Simulation summary

With r2SCAN+rVV10, we obtain for the (0 1 0) surface of CaAg2Bi2 in No. 63 a surface energy of 0.6 J/m2.

Calculations on the (010) surface of Sb3TeS6 in P21/m with r2SCAN+rVV10 (remark: perhaps lowered by a distortion) yield a surface energy of 0.2 J/m2.

With DFT (r2SCAN), we obtain for the (311) surface of Lu2CdO4 in Fd-3m a surface energy of 1.4 J/m2.

With r2SCAN+rVV10, we obtain for the (0 0 1) surface of Cd5Al2Te8 in No. 119 a surface energy of 0.5 J/m2.

With r2SCAN+rVV10, we obtain for the (1 0 0) surface of NaLiBi in No. 59 a surface energy of 0.4 J/m2.

With DFT (r2SCAN), we obtain for the (11-23) surface of Sr2Pb(AsO4)2 in R-3m a surface energy of 0.7 J/m2.

With DFT (r2SCAN), we obtain for the (20-21) surface of ZrNbN2 in No. 194 a surface energy of 1.9 J/m2.

With DFT (r2SCAN), we obtain for the (1 0 0) surface of Mn2VAl in No. 225 a surface energy of 1.9 J/m2.

With DFT (r2SCAN), we obtain for the (1 1 0) surface of Fe13Co3 in No. 123 a surface energy of 2.6 J/m2.

With DFT (r2SCAN), we obtain for the (1 1 0) surface of ScMn2B2 in No. 139 a surface energy of 2.3 J/m2.

Calculations on the (1 0 1) surface of LaPS in No. 62 with r2SCAN+rVV10 yield a surface energy of 0.8 J/m2.

With r2SCAN+rVV10, we obtain for the (2 1 0) surface of CaGaP in No. 62 a surface energy of 0.9 J/m2.

Calculations on the (110) surface of K2ZnSnTe4 in I-42m with r2SCAN+rVV10 yield a surface energy of 0.3 J/m2.

Calculations on the (01-18) surface of In3Te2 in No. 166 with RPBE (remark: perhaps lowered by a distortion) yield a surface energy of 0.1 J/m2.

Calculations on the (1 1 1) surface of Nd2HgO4 in No. 12 with DFT (r2SCAN) yield a surface energy of 0.7 J/m2.

Calculations on the (0 0 1) surface of CaB2C6 in No. 63 with DFT (r2SCAN) (remark: may be polar) yield a surface energy of 1.1 J/m2.

With DFT (r2SCAN), we obtain for the (11-1) surface of AgBi3S5 in C2/m a surface energy of 0.3 J/m2.

With r2SCAN+rVV10, we obtain for the (0001) surface of BiGaTeO6 in No. 149 a surface energy of 0.9 J/m2.

Calculations on the (2 1 0) surface of ullmannite-type PdSbTe with DFT (r2SCAN) yield a surface energy of 0.6 J/m2.

Calculations on the (0001) surface of Sc2O2S in No. 194 with DFT (r2SCAN) yield a surface energy of 1.0 J/m2.

Calculations on the (001) surface of Ho3ONSe2 in C2/m with DFT (r2SCAN) (remark: perhaps lowered by a distortion) yield a surface energy of 0.8 J/m2.

Calculations on the (1 0 0) surface of ErPd2Ge in No. 62 with DFT (r2SCAN) yield a surface energy of 1.5 J/m2.

Calculations on the (1 0 2) surface of BaNi2Ge2 in No. 139 (no spin) with DFT (r2SCAN) yield a surface energy of 0.9 J/m2.

With DFT (r2SCAN), we obtain for the (1 1 0) surface of ordered CdTe0.25S0.75 in No. 121 a surface energy of 0.4 J/m2.